DFT results

r2SCAN run on MgMnW3N5 (space group P63mc, No. 186), neutral N vacancy defect, nitrogen chemical potential at its upper limit finished: formation enthalpy = 0.17 eV
r2SCAN run on Ca3Y4S8 (space group C2/m, No. 12), neutral S vacancy defect, sulfur chemical potential at its upper limit finished: formation enthalpy = 5.14 eV
r2SCAN run on LiMgPt2 (space group Fm-3m, No. 225), neutral Mg vacancy defect, magnesium chemical potential at its upper limit finished: formation enthalpy = 3.08 eV
r2SCAN run on ScTaC2 (space group R-3m), neutral C vacancy, C-rich finished: formation enthalpy = 0.62 eV
r2SCAN run on Li2Al2W3TeO16 (space group Cmm2, No. 35), neutral O vacancy defect, oxygen chemical potential at its upper limit finished: formation enthalpy = 1.55 eV
r²SCAN+rVV10 run on Li7BiTe2 (space group Immm, No. 71), neutral Te vacancy defect, tellurium chemical potential at its upper limit finished: formation enthalpy = 4.29 eV
r²SCAN+U run on MgV3O7 (space group Pnma, No. 62), neutral vanadium vacancy defect, vanadium chemical potential at its upper limit finished: formation enthalpy = 5.68 eV
r²SCAN+rVV10 run on In2SiS3 (space group P-1, No. 2), neutral S vacancy defect, sulfur chemical potential at its upper limit finished: formation enthalpy = 2.33 eV